DFT results

| compound | symmetry | system | theory | nearest-neighbor distance of S at the dislocation core [angstrom] | net charge of S at the dislocation core from Löwdin population analysis [e] | distance r from the core center, most stable site [angstrom] | ΔV/V (Voronoi) of its most favorable site in the clean core [%] |
|---|---|---|---|---|---|---|---|
| Ag (silver) | Fm-3m | substitutional S on the Ag site at the 1/2⟨110⟩ edge dislocation, b = 1/2⟨110⟩, line direction ⟨112⟩, slip plane (111), defect spacing of 9.9 Å along the line | PBEsol | 2.65 | -0.74 | 4.1 | -1.9 |